Formula  Symmetry  Case  Functional  Result
As2GaIn2P  Imm2  +1.5% biaxial (100) strain at constant perpendicular cell length  MACE-MPA-0 (machine-learned potential)  lowest zone-center optical phonon frequency (negative if imaginary) 58.55 cm^-1
Ag2GeO2  C2/c  -  DFT-PBEsol  unit cell dimension a 8.026 Å; lattice constant b 8.545 Å; c 5.529 Å; ρ 7.079 g/cm3; mean distance to the closest neighbouring atom 1.997 Å; lattice parameter β (conventional cell) 127.6 deg